crystal; space group; method; remark; result
O6 Pd1 Pt1 Sr2; No. 11; r2SCAN+rVV10; -; volume 13.5 Å³/atom
Dy1 Li1 S2; No. 166; HSE06; 4f levels left out; calculated direct band gap 3.92 eV